DFT results

* ZnAl2Se4 (I-4): DFT (r2SCAN) ΔE_f -0.99 eV atom⁻¹